{"formula": "cubic TaCo intermetallic", "sg": "Pm-3m, no. 221", "case": "biaxially strained by -1% in the (001) plane", "xc": "HSE06", "remark": "not the ground state; doubtful", "strain energy E_s [meV/atom]": 3.188, "direction-averaged in-plane stress σ_ip (positive for tension) [GPa]": -3.493}
{"formula": "W7Co6", "sg": "R-3m", "case": "+2.4% biaxial strain in the (10-10) plane, other dimensions held", "xc": "EAM (force field)", "strain energy E_s [meV/atom]": 25.08, "direction-averaged in-plane stress σ_ip (positive for tension) [GPa]": 11.39}